Computed values

| crystal | space group | functional | L* | CIELAB a* | CIELAB yellow-blue coordinate b* | chroma in the CIE L*a*b* colour space |
|---|---|---|---|---|---|---|
| tetragonal Sr2AgZn4Ga3 | P-4m2 | r2SCAN | 84 | -5 | 7 | 9 |